Simulation summary

Formula; Symmetry; System; Method; Remark; Result; lab value
rhombohedral Cs2 K1 O8 Rb3 Ta2; R3; -; PBE0; -; "computed min. direct gap 5.67 eV; D_calc 4.51 g/cm^3; energy above the lowest-energy combination of other phases 19 meV/atom"; -
Li2SrTiSe4; I-42m; -; DFT-r2SCAN; -; net magnetization 0.00 μB per atom; -
VS; P63/mmc; -; DFT-HSE06; -; "HSE06 BTE mean free path Λ_50 at 50% thermal conductivity accumulation at 300 K 61.8 nm; proportion of heat-carrying phonon scattering due to 4-phonon interactions at 300 K (Peierls-Boltzmann equation, HSE06 hybrid functional) 6.3 %; HSE06 isotope effect P = κ_pure/κ_nat − 1 on the lattice thermal conductivity at 300 K 0.5 %"; -
Cs2NaIrF6; Fm-3m; -; DFT-r2SCAN; -; formation energy from the elements -2.54 eV atom⁻¹; -
orthorhombic Ca1 Mo2 O4; Pnma; -; r²SCAN+U; -; formation energy from the elements -2.39 eV atom⁻¹; -
cubic Cd4 Se1 Te3; P4̄3m; (1 0 0) facet; r²SCAN+rVV10; -; γ_surf 0.46 J m⁻²; -
tetragonal B1 O4 Pa1; I4₁/amd; -; DFT-HSE06; -; computed min. direct gap 4.38 eV; -
monoclinic O8 Si1 Te2; P2₁; -; r²SCAN+rVV10; -; bulk modulus B 100 GPa; -
orthorhombic caesium perrhenate; -; -; DFT-r2SCAN; -; formation energy from the elements -2.06 eV atom⁻¹; formation enthalpy = -1076 kJ/mol, or -1.859 eV/atom (298 K)
orthorhombic Ge1 Ti1; Pnma; -; DFT-PBEsol; -; bulk modulus B 139 GPa; -
tetragonal Ga1 Lu3 Se2; I4/mmm; -; DFT-r2SCAN; -; r2SCAN resistivity of a square wire of width 8 nm at 300 K 49.9 μΩ-cm; -
tetragonal Ac4 La3 Te8; I4/mmm; (1 1 0) facet; r²SCAN+rVV10; -; γ_surf 0.54 J m⁻²; -
tetragonal Ge2 Mn1 O6; P4₂/mnm; -; DFT-HSE06; -; computed energy gap 3.06 eV; -
orthorhombic In1 N1 O1 Zn1; Pca2₁; -; DFT-r2SCAN; -; "shear elastic modulus 47 GPa; E 127 GPa"; -
tetragonal Hf1 Pt2 S4; I4₁/a; -; r²SCAN+rVV10; -; bulk modulus B 136 GPa; -
monoclinic As5 Br4 Ga5 H5 I1; Cm; gap: HSE06, wavelength: 589, thickness: 500; r²SCAN with spin-orbit coupling, by independent particles and with the shift to HSE06's gap; rough; absorption coefficient α at λ = 589 nm (SOC included) 3.58 per μm; -
cubic Al2 Cr3 V3; Ia3̄d; -; r²SCAN, Reuss's bound at 300 K; -; bulk modulus in the Reuss approximation at T = 300 K from the r2SCAN meta-GGA 96.6 GPa; -
Al2TiO5; Pnma; -; DFT-r2SCAN; without LO-TO splitting; highest phonon wavenumber at q = 0 (without LO–TO splitting) 890 cm⁻¹; -
CdBe5Se6; Cm; (101) surface; DFT-r2SCAN; -; γ_surf 0.44 J m⁻²; -
Sr3Ge2N2; P21/m; -; r²SCAN+rVV10; -; formation energy from the elements -0.85 eV atom⁻¹; -
tetragonal Cu2 Li1 Nb1 Se4; P4̄2m; temperature: 300; Boltzmann equation in PET-MAD, on a structure that the potential relaxed and DFT didn't; -; "direction-averaged lattice thermal conductivity at 300 K from the phonon BTE with a machine-learning interatomic potential 5.88 W/m-K; κ_L along the highest-κ_L direction (BTE, MLIP, 300 K) 7.10 W/m-K; lowest principal lattice thermal conductivity (LTC) at 300 K from a phonon BTE calculation with a machine learning potential (MLP) 3.45 W/m-K; κ_ph anisotropy ratio (max/min, 300 K, MLFF + BTE) 2.06; direction-averaged LTC in the isotopically pure limit at 300 K (MLP-based phonon BTE) 6.00 W/m-K; average fractional linewidth Γ/ω at T = 300 K from the phonon BTE with an ML potential 2.42 %"; -
BaAu12; Fm-3c; -; DFT-r2SCAN; -; bulk modulus B 112 GPa; -
triclinic Bi1 H1 I3 K1 O10; P1̄; -; r²SCANh; -; "high-frequency dielectric constant 3.71; lowest Γ-point optical vibrational wavenumber 51 cm⁻¹; max. Gamma-point phonon frequency (incl. LO/TO splitting) 3818 cm⁻¹"; -
rhombohedral As2 Ga1 Ge1 Li1 Si4; R3m; -; r²SCAN+rVV10; -; atomic volume 21.1 Å³ per atom; -